First-principles data

crystal	space group	system	functional	remark	result
LiZnAsO4	#82	-	MS-PBEl	-	CBM effective mass 0.48 m_0
Cd2Zn3Se2Te3	R3m	-	DFT-HSE06	-	CBM effective mass 0.12 m_0
La3Au3SbP2H3	#146	-	DFT (LDA)	-	computed bandgap energy 0.24 eV
Be4HgS5	#160	-	DFT-r2SCAN	-	CBM effective mass 0.56 m_0
Ti3Mo5	Im-3m	-	DFT-HSE06	doubtful: it includes the strain energy of another functional's geometry	formation energy from the elements 0.00 eV/atom
Ti2MoZr6N3	#12	[010] axis strained uniaxially by -1%	DFT-HSE06	-	density of electronic states g(E) within roughly 0.4 eV on either side of the Fermi level 0.523 states/eV per atom; ΔE vs. the undeformed cell 0.896 meV/atom; uniaxial tensile stress (negative in compression) -1.508 GPa
Mg2Al2Se3Te2	P-3m1	-	HSE06+D3(BJ)	-	computed bandgap energy 2.51 eV
Si6Sn2CGe3	#42	-	DFT-r2SCAN	-	cell volume per atom 21.7 Å³/atom
MgIn2GeO6	#146	-	SevenNet-0+D3(BJ) (machine-learned potential)	-	cell volume per atom 11.3 Å³/atom
Mg2Ni4AsP3	#38	sheared by +1.8% between the [100] and [001] axes	DFT-PBEsol	-	computed bandgap energy 0.00 eV
CBrN	#59	under 6 GPa	HSE06+D3	-	computed minimum direct energy gap 6.179 eV
Mo6RuAg	#200	-	PET-OMat-S (machine-learned potential)	-	formation energy from the elements 0.22 eV/atom